First-principles data

formula & symmetry & case & theory & remark & result \\
\hline
Al4Zr2C5 & R-3m & -1.5% biaxial strain in the (0001) plane & TPSS & - & electronic density of states near the Fermi level (within about 0.4 eV) 0.172 states/eV per atom \\
ZrAs2 & Pnma & - & rSCAN & - & electronic density of states near the Fermi level (within about 0.4 eV) 0.161 states/eV per atom \\
FePtNi6 & Cmcm & +1.5% biaxial strain in the (010) plane, other dimensions held & rVV10 & - & electronic density of states near the Fermi level (within about 0.4 eV) 1.207 states/eV per atom; DOS spin polarization near E_F -52.54 %; highest spin moment of any atom 2.868 μ_B \\
ZrMoO4 & P21 & +3% uniaxial strain along [001] & r²SCAN+rVV10 & - & electronic density of states near the Fermi level (within about 0.4 eV) 0.337 states/eV per atom \\
W2ReS6O3 & Cmmm & - & PBE & - & electronic density of states near the Fermi level (within about 0.4 eV) 0.362 states/eV per atom \\
Ba2Mn2Bi2O & P63/mmc & - & PBE & not the ground state & electronic density of states near the Fermi level (within about 0.4 eV) 0.406 states/eV per atom; DOS spin polarization near E_F -27.68 %; highest spin moment of any atom 4.093 μ_B \\
zirconium monosilicide (ZrSi) & Pnma & on the lattice of TiSi & PBE & - & electronic density of states near the Fermi level (within about 0.4 eV) 0.243 states/eV per atom \\
Hf2Pt2SSe7 & P3m1 & - & LDA & - & electronic density of states near the Fermi level (within about 0.4 eV) 0.150 states/eV per atom \\